First-principles data

BaCa3SiN4 [I41/a]
functional: HSE06
energy of formation: -0.98 eV/atom

Mg3SnO [Pm-3m]
functional: r²SCAN
energy of formation: -1.14 eV/atom

Y4C7 [P2_1/c]
functional: HSE06
energy of formation: -0.35 eV/atom

ordered LiIn0.5Al0.5Te2 [I-4]
functional: r²SCAN
energy of formation: -0.82 eV/atom

Li5ScO4 [P2/m]
functional: r²SCAN
energy of formation: -2.46 eV/atom

Mn3FeAl4 [P4/mmm]
functional: r²SCAN
energy of formation: -0.29 eV/atom

Mg2BPN4 [Pmn2_1]
functional: HSE06
energy of formation: -0.85 eV/atom

ScPt2In2 [Pmmn]
functional: r²SCAN
energy of formation: -0.89 eV/atom

Mn3AsH [P4/mmm]
functional: r²SCAN
energy of formation: -0.16 eV/atom

In4Bi3As [Pm-3m]
functional: r2SCAN+rVV10
energy of formation: 0.03 eV/atom

Pd13Se2 [P-1]
functional: r²SCAN
energy of formation: -0.08 eV/atom

Nb4SnC2 [Cmcm]
functional: r²SCAN
energy of formation: -0.42 eV/atom